First-principles data

compound	space group	functional	remark	energy relative to the R-3m structure [meV/atom]
4H-Ag	P63/mmc	LDA (VWN)	doubtful: it includes the strain energy of another functional's geometry	0.60
3R-WS2	R3m	AM05	doubtful: it includes the strain energy of another functional's geometry	-295.0